When the (211) surface of Sc2OsRh (Fm-3m) is calculated with r²SCAN+rVV10, the work function is 3.7 eV. When the (110) facet of BaAl11 (I41/amd) is calculated with r2SCAN meta-GGA, the work function is 4.1 eV. When the (011) facet of Y2Se (Cmcm) is calculated with r²SCAN+rVV10, the work function is 3.1 eV. When the (221) surface of Ti8O2N3 (C2/m) is calculated with r2SCAN meta-GGA, the work function is 3.2 eV. We ran r²SCAN+rVV10 on the (100) surface of Y2Zr3Ge4 (Pnma) and found that its work function is 3.4 eV. We ran r2SCAN meta-GGA on the (121) facet of Pd4Au (I4/m) and found that its work function is 5.2 eV. When the (111) surface of Zr2Si (I4/mcm) is calculated with r²SCAN+rVV10, the work function is 3.7 eV. When the (101) facet of Sc5SiSe5 (C2/m) is calculated with r2SCAN meta-GGA, the work function is 3.9 eV. When the (012) facet of BaSrAuGe3 (Fmmm) is calculated with r2SCAN meta-GGA, the work function is 3.3 eV. When the (0001) facet of telluronevskite (Bi3TeSe2) is calculated with r2SCAN meta-GGA, the work function is 5.0 eV. We ran r2SCAN meta-GGA on the (210) facet of TmYPd (Pnma) and found that its work function is 3.4 eV. When the (0001) facet of Ge3Te4 (R-3m) is calculated with r²SCAN+D4, the work function is 4.9 eV.